{"formula": "gaseous CoF(OH)⁺", "case": "quintet, cation of: fluoro(hydroxo)cobalt", "xc": "ωB97X-D3(BJ)", "stockholder (Hirshfeld) charge on Co [e]": 1.05, "stockholder (Hirshfeld) charge on F [e]": -0.15, "Hirshfeld partial charge of the OH fragment [e]": 0.10, "Hirshfeld spin population on the Co atom": 3.12, "Hirshfeld spin population on the F atom": 0.30, "Hirshfeld spin population on the hydroxo ligand": 0.58}
{"formula": "gaseous CoCl2(NH2)⁺", "case": "sextet, cation of: amidodichlorocobalt", "xc": "ωB97X-D3(BJ)", "stockholder (Hirshfeld) charge on Co [e]": 0.58, "Hirshfeld net atomic charge on each chlorine [e]": 0.03, "Hirshfeld charge on the NH2 ligand [e]": 0.37, "Hirshfeld spin population on the Co atom": 3.01, "Hirshfeld spin population ρ_spin of each Cl": 0.49, "spin population of the amido fragment from Hirshfeld analysis": 1.02}
{"formula": "gaseous Co(MeCp)", "case": "name: (methylcyclopentadienyl)cobalt", "xc": "ωB97X-D3(BJ)", "stockholder (Hirshfeld) charge on Co [e]": 0.24, "net Hirshfeld charge on the C₅H₄Me ligand [e]": -0.23, "Hirshfeld spin population on the Co atom": 1.88, "Hirshfeld spin on the C₅H₄Me ligand": 0.12}
{"formula": "gaseous Co(tmeda)⁻", "case": "triplet, in loosely held pieces, anion of: (tetramethylethylenediamine)cobalt", "xc": "ωB97X-D3(BJ)", "stockholder (Hirshfeld) charge on Co [e]": -0.81, "Hirshfeld spin population on the Co atom": 2.01}
{"formula": "gaseous CoCp(C2H4)⁻", "case": "doublet, anion of: (cyclopentadienyl)(ethylene)cobalt", "xc": "ωB97X-D3(BJ)", "stockholder (Hirshfeld) charge on Co [e]": -0.01, "Cp ligand charge (Hirshfeld) [e]": -0.52, "total Hirshfeld charge of the C2H4 fragment [e]": -0.47, "Hirshfeld spin population on the Co atom": 1.11, "Cp spin population (Hirshfeld)": 0.04, "Hirshfeld spin population on the ethylene ligand": -0.15}